According to vdW-DF, a Li-on-Zn substitution in ordered Mg0.5Zn0.5O (I-42d) (under +0.75% of biaxial strain in the (001) plane, 12.5% Li) (remark: doubtful: the moment doesn't fit the electron count, so bands are partly filled on this k-mesh) has a net spin magnetic moment per cell of 0.848 μ_B and a maximum local spin moment of 0.097 μ_B.

According to r2SCAN+rVV10, TaNb2Mo8 (C2/m) (remark: doubtful: it includes the strain energy of another functional's geometry) has an E_form of -0.10 eV atom⁻¹.

According to HSE06+D3(BJ), a freestanding sheet of GeBiTe3 (P-31m) (2 layers) has a CBM effective mass of 0.11 m_e.

At the r2SCAN meta-GGA level, Co3CuAl4 (P4/mmm) shows a cell parameter a of 2.823 Å, a length of lattice vector c of 11.70 Å, a ρ_calc of 6.205 g/cc, an average distance from each atom to its closest neighbor of 2.458 Å and a minimum atomic pair distance r_min of 2.441 Å.

According to HSE06 hybrid DFT, a Rb2P2MnS6(010) slab (P2_1/c) (18.3 Å film) has a net magnetic moment μ of 0.45 μB/atom.

At the r2SCAN meta-GGA level, a CoCuInBi(010) slab (Pmc2_1) (5.5 Å film) shows a computed bandgap of 0.00 eV.

According to GGA-PBEsol, the (311) surface of gamma′-Ni3Al (Pm-3m) (5.3 Å film) has an average distance from each atom to its closest neighbor of 2.403 Å, a film thickness (nucleus to nucleus) of 4.106 Å and a minimum atomic pair distance r_min of 2.376 Å.

At the GGA-PBEsol level, Mg4ZrTi3O12 (P-1) shows a B_0 of 187 GPa.

At the SG4 level, a Br-on-P substitution in La4GePTe2 (P2/m) (1 in 4) (remark: doubtful: it includes the strain energy of another functional's geometry) shows a ΔE_sub of -0.07 eV.

According to GGA-PBEsol, a manganese diantimonide(001) slab (Pa-3) (12.9 Å film) has a computed bandgap of 0.00 eV.

At the r2SCAN meta-GGA level, a thin film exposing the (110) face of Hf2Au3 (about 7 Å thick, with Ag for the outermost Au) shows an E_vac − E_F of 4.40 eV.

According to PET-OMat-S+D3(BJ) (machine-learned potential), InGaS2Se (Cm) has a volume per atom of 24.4 A^3/atom.